Simulation summary

## CuGaGe$_{2}$P$_{4}$ (Pc)
r2SCAN+rVV10 results
net magnetization: 0.00 μ_B/atom

## Al2(TeO3)3 (P63/m)
r2SCAN+rVV10 results
net magnetization: 0.00 μ_B/atom